Calculated properties

VTi3Si4 (Pmmm)
functional: PBEsol
formation energy per atom: -0.55 eV atom⁻¹

titanium nitride, +0.75% uniaxial strain along [111]
functional: GFN1-xTB (tight binding)
remark: without LO-TO splitting
ω$_{max}$(Γ): 280 cm⁻¹

orthorhombic lanthanum tantalate (Cmc2$_{1}$, #36), +1.5% biaxial strain in the (001) plane
functional: LDA
theoretical direct band gap: 3.265 eV

orthorhombic Mo$_{3}$Te$_{8}$W (Pmm2, #25), +2% uniaxial strain along [100], other dimensions held
functional: HSE06@PBE
theoretical direct band gap: 1.353 eV

TaGe2 (I4/mmm), +1% uniaxial strain along [100]
functional: LDA (VWN)
theoretical bandgap energy: 0.00 eV
experimental value: unstrained TaGe2 (phase not stated): band gap 0 eV (metallic, no gap)

ZnMnSSe (R3m)
functional: PBEsol
remark: not the ground state
total magnetic moment per atom: 1.21 μ_B/atom

L12 Pt$_{3}$Sc (Pm$\bar{3}$m, #221)
functional: r2SCAN+rVV10
density of states within about 0.2 eV of the Fermi energy: 0.655 states/eV per atom
Fermi-surface average of v$_{F}$: 4.080 10⁵ m/s
Voigt–Reuss–Hill shear modulus: 105.2 GPa
VRH-averaged elastic modulus E: 273.4 GPa
C11: 331.0 GPa
C12: 175.7 GPa

FePd3PtNi3 (P-4m2)
functional: EAM (force field)
remark: without LO-TO splitting
ω$_{max}$(Γ): 256 cm⁻¹